Formula & Symmetry & Case & Method & Mean atomic volume [Å³ per atom] \\
\hline
ZrV₄W & F4̄3m, No. 216 & at p = 3 GPa & PBEsol & 14.6 \\
CdHg₃O₄ & Pm, No. 6 & (010) biaxial strain, ε = +2% & r²SCAN+D3(BJ) & 15.5 \\
IrRe3 & Pm-3m & - & WC & 14.5 \\
CaCu₂In & Pmma, No. 51 & - & HSE06 & 19.8 \\
NOClF₄ & I4cm, No. 108 & at p = 3 GPa & rVV10 & 12.9 \\
B₂NP & Pmn2₁, No. 31 & - & OFR2 & 8.7 \\
Cs₂PbCl₂At₂ & I4/mmm, No. 139 & [110] axis strained uniaxially by -2% & BEEF-vdW & 48.6 \\
PbRuTeO₆ & P312, No. 149 & - & PBEsol & 14.1 \\
In₅GaP₄Sb₂ & C222, No. 21 & [010] axis strained uniaxially by +0.5% & PBEsol & 27.2 \\
Ga₅As₄Sb & R3m, No. 160 & at p = 6 GPa & PET-OMAD-S (machine-learned potential) & 21.9 \\
Rh5Sn & R32 & - & r2SCAN & 14.7 \\
HfTeSe & C2/m, No. 12 & (100) biaxial strain, ε = +1.5% & optB88-vdW & 29.3 \\